When C on Al's site next to Si on Al's site in alpha-Al2O3 (R-3c) (charge +1, spin 1/2, about C3 symmetry, nucleus: O with 4 Al at 1.84 to 1.96 Å, 2.57 Å from the atom with the most spin, mean of 3 alike) is calculated with DD-PBE0 on HSE06 geometries, the isotropic ¹⁷O hyperfine coupling a is -6.92 MHz, the axial ¹⁷O hyperfine coupling b (A∥ = a + 2b) is -2.76 MHz, the quadrupole coupling eQVzz/h of ¹⁷O is 2.50 MHz and the net spin on the atom (in its Voronoi cell) is 0.017 electrons.

When O at the site of a nitrogen dangling bond with two Si neighbours and one Ga neighbour, near a Si₃N₄–polar GaN interface (1.1 Å into the amorphous Si3N4 from interface 1, the Ga face, (0001), of GaN against Si3N4) is calculated with HISS (remark: one site in one model; shallow levels aren't counted), the stable charge across the gap of GaN is 0.00 e.

We ran ωB97X-D3(BJ) on the gas-phase oxidative addition Ru(Me-amd)2(CO) + CH3CH2I → Ru(Me-amd)2(C2H5)I(CO) (Me-amd: N,N'-dimethylacetamidinate) (remark: the path may end in a higher isomer of the product) and found that its reaction entropy at 298 K and 1 bar is -213.3 J/(mol K) and its zero-point contribution to the reaction enthalpy is 11.6 kJ/mol.

We ran HSE06 on an interfacial Al dangling bond backed by three N, with F added, in Si₃N₄ on the polar faces of Al₀.₂₅Ga₀.₇₅N (0.7 Å into the Al0.25Ga0.75N from interface 1, the metal face, (0001), of Al0.25Ga0.75N against Si3N4) (remark: one site in one model; the site was built around H, so may be tight; a lower structure may be missing; not checked against measurements) and found that its binding energy (positive if bound) relative to interstitial F 6.0 Å into the Al0.25Ga0.75N (Fermi level at the VBM of Al0.25Ga0.75N) is 4.27 eV, its binding energy (positive if bound) relative to interstitial F 6.0 Å into the Al0.25Ga0.75N (Fermi level at mid-gap of Al0.25Ga0.75N) is 4.27 eV and its binding energy (positive if bound) relative to interstitial F 6.0 Å into the Al0.25Ga0.75N (Fermi level at the CBM of Al0.25Ga0.75N) is 3.74 eV.

When the reaction Rh(CH2CHCHCH2)(Cp)* + O* → Rh(CH2CHCHCH2)* + cyclo[CH(O)CHCHCHCH]* on Rh(111) precovered with 10.2 O per nm² (1.57 nm² cell) is calculated with RPBE//rev-vdW-DF2 (remark: an adsorbate's ring lies on the surface, and has nearly left its metal; the barrier may be too high, as the path starts above the reactants' lowest state; the barrier may be too low, as DFT didn't follow the whole path; DFT didn't follow the whole path), the activation barrier from the separately adsorbed reactants is 1.95 eV.

We ran ωB97X-D3(BJ) on gaseous Ni(CO)2(NCMe) (name: (acetonitrile)dicarbonylnickel) and found that its shortest Ni-C distance (center to ligand) is 1.772 Å, its longest Ni-C distance (center to ligand) is 1.825 Å, its Ni-N distance is 1.965 Å, its C-Ni-C angle is 113 degrees, its smallest C-Ni-N angle is 105 degrees and its largest C-Ni-N angle is 141 degrees.

When the N_B–N_B complex in hexagonal boron nitride (at the measured lattice, charge -1, spin 1/2, about C1 symmetry, nucleus: B with 3 N at 1.43 to 1.44 Å, 2.43 Å from the atom with the most spin) is calculated with PBEsol on HSE06 geometries (remark: a lower, rearranged state exists), the isotropic ¹¹B hyperfine coupling a is 12.5 MHz, the axial ¹¹B hyperfine coupling b (A∥ = a + 2b) is 1.68 MHz, the quadrupole coupling eQVzz/h of ¹¹B is 3.29 MHz and the net spin on the atom (in its Voronoi cell) is 0.010 electrons.

We ran HSE06 on r2SCAN+rVV10 geometries on tetragonal P42/nmc ZrO₂ co-doped with Sc on 3.12% of cation sites and Cl on 1.56% of anion sites (stress-free, one quasi-random Zr31ScO63Cl cell) (remark: not checked against measurements) and found that its highest filled level relative to the polar Pca21 phase's (aligned at the anions) is 0.02 eV and its lowest empty level relative to the polar Pca21 phase's (aligned at the anions) is 0.10 eV.

We ran r2SCAN+rVV10 on Nd-substituted SrHfO₃ perovskite (2 Nd replacing Sr, 1 Sr vacancy, 8-f.u. cell) (lowest arrangement found, stress-free, space group Pm) (remark: not checked against measurements) and found that its mean bond length of Nd is 2.528 Å, its shortest bond of Nd is 2.393 Å, its effective coordination number of Nd is 8, its largest displacement of Nd from its ideal site is 0.29 Å, its mean bond length of Sr is 2.657 Å and its shortest bond of Sr is 2.459 Å.

When the surface reaction CHOH* → COH* + H* over θ-CuAl₂(101) (Al/Cu termination) is calculated with rev-vdW-DF2 (remark: this method missed its lab check), the activation barrier from the adsorbed reactant is 1.23 eV.

We ran PBEsol ΔSCF on r2SCAN+rVV10 geometries on an O atom (in CHO2; bonded to C, and to 2 La of the surface; accepting an H bond from O) of the adsorbed product of the step OH* + HCOOH → O2CH* + H2O on hydroxylated hexagonal La2O3(0001), with 10.0 OH per nm² (coverage 0.83 per nm²) (remark: not checked against measurements; one of several forms of this termination; the surface is metastable, as it has a lower form; the product may have lower forms; a little less sure, as it converged slowly) and found that its core-level O 1s binding-energy shift (relative to O bonded to C in gaseous HCOOH) is -3.06 eV.

We ran rev-vdW-DF2 on an ordered monolayer of the phosphonic acid C18H39O3P (R-PO(OH)2 → RPO3H* + ½ H2, R = octadecyl) on bare RuAl(110) (remark: not checked against measurements; r2SCAN+rVV10's magnetism here may be an artefact; a small difference, which magnifies errors) and found that its reaction energy per added molecule (on going from 3.19 to 3.99 per nm², negative if favourable) is -2.9 eV.